Calculations on the Si_Ge-V_Ge complex in rutile germania (P42/mnm) (charge -2, spin 1, about C1 symmetry, nucleus: O with 2 Ge at 1.90 to 1.91 Å, with the most spin) with r2SCAN on HSE06 geometries (remark: in a test radical the isotropic part was over 25% off the all-electron value) yield an isotropic part of the ¹⁷O hyperfine tensor of -51.3 MHz and an anisotropic ¹⁷O hyperfine coupling constant b (A∥ = a + 2b) of -61.1 MHz.

With PBEsol on HSE06 geometries, we obtain for Cr on Zr's site in monoclinic ZrO2 (P21/c) (charge +1, spin 1/2, about C1 symmetry, nucleus: O with 1 Cr at 1.84 Å and 2 Zr at 2.11 to 2.13 Å, 1.84 Å from the atom with the most spin) an isotropic part of the ¹⁷O hyperfine tensor of 2.57 MHz, an anisotropic ¹⁷O hyperfine coupling constant b (A∥ = a + 2b) of -5.20 MHz, a ¹⁷O nuclear quadrupole coupling e²Qq/h of -3.23 MHz and a Voronoi atomic spin population ρ of -0.001 electrons.

Calculations on Zr on Y's site next to a vacancy of Y in cubic Y2O3 (Ia-3) (charge -1, spin 1/2, on the Y site with 6 O at a mean 2.28 Å and the Y site with 6 O at a mean 2.28 Å, about C1 symmetry, nucleus: O with 3 Y at 2.28 to 2.40 Å, with the most spin) with r2SCAN on HSE06 geometries (remark: this charge is never the stable one; in a test radical the isotropic part was over 25% off the all-electron value) yield an isotropic part of the ¹⁷O hyperfine tensor of -85.2 MHz and an anisotropic ¹⁷O hyperfine coupling constant b (A∥ = a + 2b) of -114 MHz.

Calculations on the Sc_Hf-Ti_Hf complex in HfO2 (hafnia) (Pca21) (charge 0, spin 1/2, about C1 symmetry, nucleus: O with 1 Ti at 2.03 Å, 1 Hf at 2.30 Å and 1 Sc at 2.38 Å, with the most spin) with HSE06 (remark: a lower, rearranged state exists; the electron may be partly the host's own) yield an isotropic part of the ¹⁷O hyperfine tensor of -49.4 MHz, an anisotropic ¹⁷O hyperfine coupling constant b (A∥ = a + 2b) of -124 MHz, a ¹⁷O nuclear quadrupole coupling e²Qq/h of -13.5 MHz, an EFG asymmetry parameter η of 0.21, a Voronoi atomic spin population ρ of 0.833 electrons and a l = 0 projected spin population in the atom's PAW sphere of 0.012 electrons.

With DD-PBE0 on HSE06 geometries, we obtain for the F_O-Ga_Al complex in alpha-aluminum oxide (R-3c) (charge 0, spin 1/2, about C1 symmetry, nucleus: O with 3 Al at 1.85 to 1.98 Å and 1 Ga at 2.02 Å, 2.02 Å from the atom with the most spin) (remark: this charge is never the stable one) an isotropic part of the ¹⁷O hyperfine tensor of -13.8 MHz, an anisotropic ¹⁷O hyperfine coupling constant b (A∥ = a + 2b) of -2.43 MHz, a ¹⁷O nuclear quadrupole coupling e²Qq/h of 2.29 MHz and a Voronoi atomic spin population ρ of 0.012 electrons.

With r2SCAN on HSE06 geometries, we obtain for the N_O-V_O complex in ZrSiO4 (zirconium orthosilicate) (I41/amd) (charge +2, spin 1/2, about Cs symmetry, nucleus: O with 1 Si at 1.63 Å and 2 Zr at 2.13 to 2.31 Å, 2.72 Å from the atom with the most spin, mean of 2 alike) (remark: in a test radical the isotropic part was over 25% off the all-electron value) an isotropic part of the ¹⁷O hyperfine tensor of -13.9 MHz and an anisotropic ¹⁷O hyperfine coupling constant b (A∥ = a + 2b) of -5.92 MHz.

Calculations on Mn_La in hexagonal lanthana (charge +1, spin 3/2, about Cs symmetry, nucleus: O with 1 Mn at 1.79 Å and 3 La at 2.55 to 2.70 Å, 1.79 Å from the atom with the most spin, mean of 2 alike) with r2SCAN on HSE06 geometries (remark: this charge is never the stable one; in a test radical the isotropic part was over 25% off the all-electron value) yield an isotropic part of the ¹⁷O hyperfine tensor of -7.29 MHz and an anisotropic ¹⁷O hyperfine coupling constant b (A∥ = a + 2b) of 6.36 MHz.

Calculations on the F_O-F_O complex in periclase (magnesia) (charge +1, spin 1/2, about D2h symmetry, nucleus: O with 6 Mg at 2.09 to 2.10 Å, 4.66 Å from the atom with the most spin, mean of 8 alike) with DD-PBE0 on HSE06 geometries (remark: this charge is never the stable one) yield an isotropic part of the ¹⁷O hyperfine tensor of -8.39 MHz, an anisotropic ¹⁷O hyperfine coupling constant b (A∥ = a + 2b) of -0.14 MHz, a ¹⁷O nuclear quadrupole coupling e²Qq/h of 0.02 MHz and a Voronoi atomic spin population ρ of 0.002 electrons.

With HSE06, we obtain for the As_Si-Ga_Si complex in alpha-quartz silicon dioxide (P3221) (charge +1, spin 1/2, about C1 symmetry, nucleus: O with 2 Si at 1.59 to 1.64 Å, 2.54 Å from the atom with the most spin) (remark: HSE06, which gave the structure, may spread the hole too far) an isotropic part of the ¹⁷O hyperfine tensor of -2.72 MHz, an anisotropic ¹⁷O hyperfine coupling constant b (A∥ = a + 2b) of -10.7 MHz, a ¹⁷O nuclear quadrupole coupling e²Qq/h of -5.08 MHz, an EFG asymmetry parameter η of 0.37, a Voronoi atomic spin population ρ of 0.057 electrons and a l = 0 projected spin population in the atom's PAW sphere of 0.001 electrons.

With HSE06, we obtain for the Si_Hf-Si_Hf complex in ordered Hf0.5Zr0.5O2 (Pc) (polar orthorhombic phase, Hf and Zr in alternate (001) planes, charge -1, spin 1/2, about C1 symmetry, nucleus: O with 1 Si at 1.67 Å and 2 Zr at 2.19 to 2.38 Å, 2.38 Å from the atom with the most spin) (remark: this charge is never the stable one) an isotropic part of the ¹⁷O hyperfine tensor of -1.22 MHz, an anisotropic ¹⁷O hyperfine coupling constant b (A∥ = a + 2b) of -3.23 MHz, a ¹⁷O nuclear quadrupole coupling e²Qq/h of -3.65 MHz, an EFG asymmetry parameter η of 0.65, a Voronoi atomic spin population ρ of 0.044 electrons and a p contribution to the site's PAW-sphere spin magnetisation of 0.010 electrons.

With DD-PBE0 on HSE06 geometries, we obtain for Se_O in monoclinic gallium(III) oxide (charge +1, spin 1/2, on the O site with 3 Ga at a mean 1.91 Å, about C1 symmetry, nucleus: O with 3 Ga at 1.85 to 1.93 Å, 3.26 Å from the atom with the most spin) (remark: this charge is never the stable one) an isotropic part of the ¹⁷O hyperfine tensor of -16.4 MHz, an anisotropic ¹⁷O hyperfine coupling constant b (A∥ = a + 2b) of -5.35 MHz, a ¹⁷O nuclear quadrupole coupling e²Qq/h of 6.88 MHz and a Voronoi atomic spin population ρ of 0.035 electrons.

With HSE06, we obtain for Os_Ti in rutile titania (P42/mnm) (charge +3, spin 1/2, about D2h symmetry, nucleus: O with 3 Ti at 1.91 to 1.97 Å, 5.45 Å from the atom with the most spin, mean of 4 alike) an isotropic part of the ¹⁷O hyperfine tensor of -1.91 MHz, an anisotropic ¹⁷O hyperfine coupling constant b (A∥ = a + 2b) of -0.14 MHz, a ¹⁷O nuclear quadrupole coupling e²Qq/h of 1.67 MHz, an EFG asymmetry parameter η of 0.76 and a Voronoi atomic spin population ρ of 0.001 electrons.

Calculations on Os on Ti's site in tetragonal SrTiO3 (I4/mcm) (charge 0, spin 1, about C1 symmetry, nucleus: O with 1 Os at 1.93 Å, 1 Ti at 2.04 Å and 2 Sr at 2.68 Å, 1.93 Å from the atom with the most spin) with HSE06 (remark: some of the distortion may be the host's own) yield an isotropic part of the ¹⁷O hyperfine tensor of -4.69 MHz, an anisotropic ¹⁷O hyperfine coupling constant b (A∥ = a + 2b) of 6.87 MHz, a ¹⁷O nuclear quadrupole coupling e²Qq/h of -3.42 MHz, an EFG asymmetry parameter η of 0.02, a Voronoi atomic spin population ρ of 0.172 electrons and a l = 0 projected spin population in the atom's PAW sphere of 0.002 electrons.

With r2SCAN on HSE06 geometries, we obtain for Ru_In in cubic indium(III) oxide (charge +1, spin 1, on the In site with 6 O at a mean 2.18 Å, about Ci symmetry, nucleus: O with 1 Ru at 1.97 Å and 3 In at 2.22 to 2.30 Å, 1.97 Å from the atom with the most spin, mean of 2 alike) (remark: in a test radical the isotropic part was over 25% off the all-electron value) an isotropic part of the ¹⁷O hyperfine tensor of -7.40 MHz and an anisotropic ¹⁷O hyperfine coupling constant b (A∥ = a + 2b) of 4.34 MHz.